First-principles data

cleavage of chlorine from surface-bound Al(CH$_3$)$_2$Cl, with Al(CH$_3$)$_2$ and Cl both staying adsorbed, on RuAl(100) terminated by aluminum by harmonic transition-state theory on optB88-vdW//rev-vdW-DF2 (remark: the same calculation in rev-vdW-DF2 missed its lab check on barriers) => log10 k$_{fwd}$ (s⁻¹) at 200 °C 7.7, log10 k$_{fwd}$ (s⁻¹) at 300 °C 8.7, log10 k$_{fwd}$ (s⁻¹) at 400 °C 9.3, log10 of the site-normalized backward rate constant in s⁻¹ at unit coverages, 300 °C 11.9, log10 of the probability of reaction per surface impingement from the gas at 300 °C 0.0
the reaction Al(CH3)2* → Al(CH3)* + CH3* on Mo(111) by harmonic transition-state theory on RPBE//rev-vdW-DF2 => log10 k$_{fwd}$ (s⁻¹) at 200 °C 7.7, log10 k$_{fwd}$ (s⁻¹) at 300 °C 8.5, log10 k$_{fwd}$ (s⁻¹) at 400 °C 9.1, log10 of the site-normalized backward rate constant in s⁻¹ at unit coverages, 300 °C 8.3
reaction cyclo[CH2CH2CH2CH2CH2]* → cyclo[CH2CH2CH2CH2CH]* + H* on Mo/N-terminated β-Mo2N(001) by harmonic transition-state theory on RPBE//rev-vdW-DF2 (remark: the reactant is unbound in this method, so this means little) => log10 k$_{fwd}$ (s⁻¹) at 200 °C 4.3, log10 k$_{fwd}$ (s⁻¹) at 300 °C 5.8, log10 k$_{fwd}$ (s⁻¹) at 400 °C 6.8
O–P bond scission of PO* to O* + P* over the Al termination of Al$_3$Ta(110) by harmonic transition-state theory on optB88-vdW//rev-vdW-DF2 (remark: the same calculation in rev-vdW-DF2 missed its lab check on barriers; the saddle is mainly another motion than the bond's breaking) => log10 k$_{fwd}$ (s⁻¹) at 200 °C 10.6, log10 k$_{fwd}$ (s⁻¹) at 300 °C 11.0, log10 k$_{fwd}$ (s⁻¹) at 400 °C 11.2, log10 of the site-normalized backward rate constant in s⁻¹ at unit coverages, 300 °C -2.4